Sr2SbTaO6 [C2/m], 6 GPa by r2SCAN -> enthalpy relative to the R-3 structure -2.050 meV/atom